DFT results

formula & system & functional & Hirshfeld charge of the tin atom [e] & Hirshfeld charge on the bis(trimethylsilyl)amido ligand [e] & total Hirshfeld charge on the hydroxido ligand [e] & Hirshfeld spin on Sn & Hirshfeld spin population on the bis(trimethylsilyl)amido ligand & Hirshfeld ρs(OH ligand) \\
\hline
gaseous Sn(hmds)(OH)⁻ & doublet, anion of: (bis(trimethylsilyl)amido)(hydroxo)tin & ωB97X-D3(BJ) & 0.00 & -0.65 & -0.34 & 0.77 & 0.18 & 0.05 \\